Simulation summary

| formula | symmetry | case | method | remark | result |
|---|---|---|---|---|---|
| Cl2F2La2Se | R-3m | neutral interstitial selenium (Se_i), 28-atom host supercell | r²SCAN+D3(BJ) | - | computed widest gap near the Fermi level 1.976 eV; computed gap between filled and empty levels 1.976 eV |
| CoFe6Si | P4/mmm | aluminum-for-silicon substitution (Al_Si), 1 out of 4 | GGA-PBEsol | - | net spin moment of the cell 56.84 μB; largest spin moment on one atom 2.409 μB |
| Hg5SeTe4 | Cm | (010) facet, 9.1 Å thick film | r²SCAN+SOC | doubtful: it includes the strain energy of another functional's geometry | surface energy 0.13 J/m2 |
| TaMoS3Se | P-3m1 | neutral Se-on-S antisite (site 3 of 3), 36-atom cell | r²SCAN | - | density of states within about 0.4 eV of the Fermi level 0.317 states/eV per atom |
| Hf2Ti2Se7Te | Pm | - | rVV10 | - | volume 24.9 Å³/atom |
| MgRh3B | Pm-3m | - | HSE06 | - | energy of formation -0.55 eV/atom |
| C2HfMoNTi | Imm2 | - | optB88-vdW | doubtful: it includes the strain energy of another functional's geometry | energy of mixing from Hf2MoC2N and Ti2MoC2N in the Imm2 structure 2.357 meV/atom |
| Na2Li2NpO5 | Cm | - | GGA-PBEsol | - | lattice constant a 10.06 Å; lattice constant b 4.487 Å; lattice constant c 7.124 Å |
| AgCaLaY | P4mm | (110) facet, 5.1 Å thick film | r²SCAN+D3(BJ)-ATM | - | surface energy 0.79 J/m2 |
| As2B4PSb | R3m | - | PET-MAD-S 1.6 (machine-learned potential) | - | shear modulus (Hill average) 112.5 GPa; Young's modulus (Hill average) 262.9 GPa; elastic constant C11 293.6 GPa; elastic constant C12 61.60 GPa; elastic constant C13 37.60 GPa; elastic constant C33 328.8 GPa |
| Nb3Ti4 | P2_1/m | neutral titanium vacancy (V_Ti) (site 2 of 4), supercell size: 28 atoms, chemical potential limit: Nb-rich | MACE-MPA-0 (machine-learned potential) | - | defect formation energy 1.68 eV |
| HgMgSe2 | Pna2_1 | (100) facet, 14.8 Å thick film | HSE06 | - | ionization energy 6.32 eV |